CoAsTe in P213, (001) surface, 14.8 Å film
functional: HSE06 hybrid DFT
electron affinity χ: 4.37 eV

KNa₂Au₃P₂ in R3̄m
functional: PET-OMAD-S+D3(BJ) (machine-learned potential)
mean atomic volume: 21.2 Å^3/atom

celestine (SrSO₄) in Pnma
functional: GGA-PBEsol
computed maximum gap around the Fermi energy: 6.079 eV
computed occupied-unoccupied gap: 6.079 eV

Ca2IrCuN in P4/mmm, neutral Ca vacancy, 30-atom cell
functional: r2SCAN meta-GGA
density of states N(E) averaged over approximately EF ± 0.4 eV: 0.369 states/eV per atom

(112̄0)-oriented Sc₄IrCu₂In surface in R3̄m, film thickness 9.3 Å
functional: r2SCAN meta-GGA
density of states N(E) averaged over approximately EF ± 0.2 eV: 0.750 states/eV per atom

TiNbGaC in P6₃mc
functional: vdW-DF2
density of states N(E) averaged over approximately EF ± 0.4 eV: 0.357 states/eV per atom

AgSe₂O₅ in P1̄, Cd replacing Ag (Cd_Ag), site fraction 1/4
functional: rVV10
cell length a: 5.484 Å
b-axis length: 6.931 Å
unit cell dimension c: 7.671 Å
average of the 4 shortest interatomic distances from the doping site: 2.207 Å
ΔV_atom/V_atom: 0.261 %

YCuS₂ in P3m1
functional: GGA-PBEsol
remark: without LO-TO splitting
ω_max(Γ): 345 cm^-1

Hf₅S₅Se₃Te₂ in Cm, neutral Se-on-Te antisite (Se_Te) (site 1 of 2), 30-atom simulation cell, with respect to the elemental phases
functional: PET-MAD-S 1.6+D3(BJ) (machine-learned potential)
formation enthalpy: -0.88 eV

Ti₅Co₃ in P6₃/mcm, neutral native Ti interstitial (Tiᵢ), 32-atom supercell, Co-rich conditions
functional: TM
remark: doubtful: it includes the strain energy of another functional's geometry
formation enthalpy: 2.12 eV

Tl₃SeI in P6₃/mmc, neutral Cu interstitial (Cuᵢ), calculated in a cell of 30 atoms
functional: HSE06 hybrid DFT
computed maximum gap around the Fermi energy: 1.347 eV
computed occupied-unoccupied gap: 0.000 eV

Ag3AsS4 in I-42m, Sn substituting for As, 1 in 5
functional: r2SCAN meta-GGA
cell length a: 5.732 Å
unit cell dimension c: 11.18 Å
average of the 4 shortest interatomic distances from the doping site: 2.412 Å
ΔV_atom/V_atom: 0.952 %

In3Al2AsSb4 in I-4m2, (100) surface, 8.9 Å film
functional: HSE06 hybrid DFT
computed minimum vertical band gap: 1.069 eV

Mg2SiTe4 in I-42m, neutral Si-on-Te antisite, 56-atom cell
functional: TASK
computed maximum gap around the Fermi energy: 2.121 eV
computed occupied-unoccupied gap: 2.121 eV

Mg₈YAg₄ in C2/m, neutral vacancy on the Mg sublattice (V_Mg) (14-fold site), 26-atom simulation cell, with respect to the elemental phases
functional: GGA-PBEsol
formation enthalpy: 1.26 eV

Ga3AlSeTe5 in Cm
functional: DFT-LDA
computed maximum gap around the Fermi energy: 0.326 eV
computed occupied-unoccupied gap: 0.326 eV

La₂IrRhP₂O₂ in P4̄m2
functional: r2SCAN+D3(BJ)
density of states N(E) averaged over approximately EF ± 0.4 eV: 0.418 states/eV per atom

(0 0 1)-oriented Au₂Pd₃Sn₂ surface in C2/m, film thickness 19.6 Å
functional: r2SCAN meta-GGA
density of states N(E) averaged over approximately EF ± 0.2 eV: 0.377 states/eV per atom

AuAg14Zn in Amm2, neutral H interstitial, 32-atom cell
functional: r2SCAN meta-GGA
maximum host-atom displacement Δr_max: 0.048 Å

AgAlO2 in I-42d
functional: GGA-PBEsol
bulk modulus K: 127 GPa

Ba2Ag4Zn3Ga in C222, Li substituting for Ag (site 1 of 3), 1 in 12
functional: r2SCAN meta-GGA
cell length a: 6.615 Å
b-axis length: 6.847 Å
unit cell dimension c: 10.30 Å
average of the 4 shortest interatomic distances from the doping site: 2.700 Å
ΔV_atom/V_atom: 0.166 %

(1 0 0)-oriented CdHg₂Se₂Te surface in Cmc2₁, film thickness 6.6 Å
functional: DFT-LDA
ionization potential (IP): 5.71 eV

Fe₄Ga₂SnGe in I4/mmm
functional: MACE-MPA-0 (machine-learned potential)
remark: doubtful: it relaxed to a cell whose proportions differ from the given one's by over 8%
mean atomic volume: 13.3 Å^3/atom

CaScSe2 in P4/mmm, Hf substituting for Ca, 1 in 8
functional: HSE03
density of states N(E) averaged over approximately EF ± 0.4 eV: 0.332 states/eV per atom

InSiS₃ in P3̄1m
functional: CAM-B3LYP
computed maximum gap around the Fermi energy: 4.748 eV
computed occupied-unoccupied gap: 4.748 eV

In₂Ga₅P₂As₅ in Imm2
functional: r2SCAN meta-GGA
cell length a: 4.041 Å
b-axis length: 4.050 Å
unit cell dimension c: 40.29 Å

Sb₂SeTe₂ in P1̄, I replacing Se (I_Se) (6-fold site), site fraction 1/6
functional: r2SCAN+D3(BJ)
substitution energy: 0.55 eV

(1 1 0)-oriented ZrTi₂V₂N₅ surface in I4/mmm, film thickness 4.2 Å
functional: GGA-PBEsol
density of states N(E) averaged over approximately EF ± 0.2 eV: 0.783 states/eV per atom

Co₃Si in I4/mmm
functional: PBEsol+DMFT
maximum long-time d-shell magnetic moment in the paramagnetic phase: 0.510 Bohr magnetons
highest instantaneous on-site magnetic moment of the d electrons: 1.487 Bohr magnetons

(112̄0)-oriented MgYPd₄Sn₂ surface in R3̄m, film thickness 11.5 Å
functional: GGA-PBEsol
work function: 3.91 eV

RuAl₁₂ in Im3̄
functional: HSE06 hybrid DFT
remark: doubtful: it includes the strain energy of another functional's geometry
ΔHf: -0.22 eV atom⁻¹

Ca₄IrO₆ in R3̄c, Fe replacing Ir (Fe_Ir), site fraction 1/4
functional: r2SCAN meta-GGA
total magnetization of the cell: 5 Bohr magnetons
maximum spin magnetic moment on a single atom: 1.790 Bohr magnetons